Computed values

formula  symmetry  case  theory  remark  result  observed
W3Sn2Na2O12  #199  -  derived from HSE06, and from the study of self-trapping (r²SCAN, with the carrier's self-interaction removed), with any spin-orbit correction  -  computed band gap (including any spin-orbit correction) minus the self-trapped electron level depth 1.36 eV  -
Hg2Ca  #191  -  r²SCAN  -  G-modulus 20 GPa; E-modulus 53 GPa  -
bismuth indate (BiInO3)  #148  -  vdW-DF3-opt2  -  crystallographic density D_x 8.47 g/cm³; energy relative to the most stable decomposition products 61 meV atom⁻¹  -
LaRuSi  P4/nmm  (001) surface  RPBE  -  adsorption energy of intact N2 (RPBE) -0.39 eV  -
TiLaClF6  #129  -  HSE06  -  computed E_g^dir 4.33 eV; computed band gap in the presence of spin-orbit coupling 4.27 eV  -
ordered Sc2In0.5Ga0.5 (11-24) surface  #187  -  r²SCAN  -  vacuum work function 3.71 eV  -
ditantalum silicide (Ta2Si)  #140  -  r²SCAN  -  bulk modulus 229 GPa  -
MnCaO4  #141  -  r²SCAN+U  -  bulk modulus 79 GPa  -
Zr3O3N2 (1-10) surface  #2  -  r²SCAN  -  surface energy γ 1.04 J/m^2  -
ScZrNbSi3O12  I41md  -  r²SCAN  -  self-trapping energy E_ST of a hole 0.57 eV; self-trapped hole level depth 1.57 eV  -
CaO3  #41  -  HSE06  -  computed bandgap energy 4.68 eV  -
NiTi2O6  P42/mnm  -  r²SCAN+U  -  formation energy from the elements -2.35 eV atom⁻¹  -
BiLa2O2 (21-2) surface  #14  -  r²SCAN  -  E_vac − E_VBM 3.08 eV  -
ordered Mg0.25Zn0.75Te  #215  interstitial hydrogen (H_{i})  r²SCAN+rVV10, against HSE06's band edges  -  donor transition level below the conduction band minimum 1.30 eV; acceptor transition level relative to the valence band maximum 1.07 eV; distance of the deepest charge transition level from the closer band edge 1.07 eV; E_f(H_i⁺, E_F = E_VBM) 1.05 eV  -
ordered Ba0.5Sr0.5Bi3  #225  -  r²SCAN+rVV10  -  formation energy from the elements -0.53 eV atom⁻¹  -
Ga13Tb4  #10  -  r²SCAN  -  G-modulus 49 GPa; E-modulus 121 GPa  -
Pt2PdLa2Ba  #62  -  r²SCAN+rVV10  -  cell volume per atom 26.2 Å³/atom  -
ScCoPt5Sn  P4/mmm  -  r²SCAN  -  G-modulus 86 GPa; E-modulus 226 GPa  -
Cr2AgF7  #62  -  r²SCAN  -  cell volume per atom 12.6 Å³/atom  -
ScLuBa2H2O4  #139  -  r²SCAN  -  crystallographic density D_x 6.34 g/cm³; energy relative to the most stable decomposition products 70 meV atom⁻¹; atomisation energy per atom 5.51 eV atom⁻¹  -
InTl2Pd  #64  -  r²SCAN  -  crystallographic density D_x 10.71 g/cm³; energy relative to the most stable decomposition products 94 meV atom⁻¹; atomisation energy per atom 2.86 eV atom⁻¹; electronic density of states at the Fermi level N(E_F) 0.37 per eV per atom  -
R-diniobium pentoxide  -  -  r²SCAN  -  computed bandgap energy 2.71 eV  Nb2O5 (phase not stated): band gap = 3.4 eV (approximate)
RhSr2BaBO2N  #129  -  r²SCAN+rVV10  -  formation energy from the elements -1.93 eV atom⁻¹  -
CaHfN2  R-3m  (10-14) surface  RPBE  -  nitrogen adsorption energy calculated with the RPBE functional 1.39 eV  -
bismuth tin oxide (Bi2Sn2O7)  #9  -  the study of doping limits (r²SCAN, against HSE06's band edges)  -  p-type doping limit relative to the valence band maximum 1.61 eV; CBM energy minus n-type Fermi-level pinning energy 0.66 eV  -
ordered HgSe0.8S0.2 (11-20) surface  #160  -  r²SCAN  on (11−20), next to Hg and S  H2 dissociation barrier starting from the gas-phase molecule at the r2SCAN level 0.92 eV; r²SCAN co-adsorption energy of adjacent H2 fragments 0.11 eV; energy of the H2 dissociation transition state with the r2SCAN functional 0.92 eV  -
Al2Cu2TeS3  #5  -  r²SCAN, without spin-orbit coupling, over all directions  -  electron effective mass 0.30 mₑ  -
MoSc3O7  #20  neutral molybdenum vacancy defect (VMo)  r²SCAN+U  -  vacancy-induced change in total magnetic moment -6 μ_B  -
Pt12Pd5Sr7  #215  -  r²SCAN  -  cell volume per atom 19.5 Å³/atom  -
Sn3NiCo2  #65  -  r²SCAN  -  maximum local magnetic moment 1.04 μ_B; magnetic polarization J 0.00 T; modulus of the electron spin polarization P(E_F) 0.00 %; energy gain of the FM state over the most stable alternative spin configuration -36 meV per magnetic atom  -
PtTa7B8  #59  -  r²SCAN  -  G-modulus 204 GPa; E-modulus 500 GPa  -
ErKSi2O6  #15  -  r²SCAN  -  crystallographic density D_x 4.60 g/cm³; energy relative to the most stable decomposition products 2 meV atom⁻¹  -